{"compound": "Zr5SiN8", "space_group": "No. 166", "method": "PET-OMat-S (machine-learned potential)", "remark": "doubtful: the cell and its end members may not have kept one structure", "energy of mixing from Si3N4 and Zr3N4 in the Fd-3m structure [meV/atom]": 172.5}